Simulation summary

Compound  System  Method  Remark  Result
hydroxyl-covered (-111) face of monoclinic-phase HfO2 with 2.3 singly coordinated and 2.3 bridging OH species per nm²  reaction Ru(tmm)(CO)3 → RuC7H6O3* (in which the surface's O-H bond parts; Ru(tmm)(CO)3 = tricarbonyl(trimethylenemethane)ruthenium) at a full inhibitor layer of (dimethylamino)trimethylsilane (bound by SiMe3(NMe2) + H* → SiC3H9* + C2H7N; 3.1 per nm²), in-plane cell area 1.31 nm², pressure of the gas 10 Pa  transition-state theory on ωB97M-V//r²SCAN+rVV10  not checked against measurements; a higher saddle may lie on the way; with estimated vibrations  Arrhenius activation energy of the reaction from the adsorbed state (250 °C) 3.53 eV; log10 of the rate constant of the reaction from the adsorbed state in s⁻¹ (250 °C) -22.6; log10 of the forward rate per site in s⁻¹, ignoring the reverse reaction (250 °C) -32.4
bare W(110)  reaction [C6H5N]H* + SiH3(NSi2H6) → [C6H5N]SiH3* + disilazane at a full inhibitor layer of aniline (bound by aniline → C6H6N* + ½ H2; 2.7 per nm²), 1.48 nm² cell, gas at 10 Pa  transition-state theory on r²SCAN+rVV10  not checked against measurements; from a constrained structure, not a true saddle; with estimated vibrations  log10 of the prefactor of the reaction from the adsorbed state in s⁻¹ (250 °C) 7.6; log10 of the rate constant of the reaction from the adsorbed state in s⁻¹ (250 °C) 5.7
amorphous SiO2 with 4.1 OH/nm²  reaction [C6H5O]* + Ru(tmm)(CO)3 → [C6H5O]Ru(tmm)(CO)2* + CO (Ru(tmm)(CO)3 = tricarbonyl(trimethylenemethane)ruthenium) at a full inhibitor layer of phenol (bound by phenol + OH* → C6H5O* + H2O; 4.1 per nm²), less one molecule per cell,, surface cell area 1.45 nm²  ωB97M-V//r²SCAN+rVV10  not checked against measurements; one patch of a glass that a learned potential made; the slab has a lower form  reaction energy (from the separated reactants to the adsorbed products) 1.25 eV; reaction energy (from the separated reactants to the separated products) 1.43 eV
TiN(111) surface with a full O monolayer at bulk-continuation N sites, one in three O present as O-H  reaction O-H* + Hf(MeCp)2Me2 → O-Hf(MeCp)Me2* + MeCpH (Hf(MeCp)2Me2 = dimethylbis(methylcyclopentadienyl)hafnium), in-plane cell area 1.62 nm², pressure of the gas 10 Pa  transition-state theory on optB88-vdW//r²SCAN+rVV10  r2SCAN+rVV10 missed its lab check on sticking probabilities; a higher saddle may lie on the way; an unconfirmed saddle; with estimated vibrations  log10 of the rate constant of the reaction from the adsorbed state in s⁻¹ (250 °C) -1.0
clean Ru(0001) surface  HfCl4 adsorbed on a full inhibitor layer of acetone (bound by acetone → C3H5O* + ½ H2; 4.4 per nm²), less one molecule per cell,, surface cell area 1.57 nm²  r²SCAN+rVV10  not checked against measurements  molecular adsorption energy (negative if bound) -1.38 eV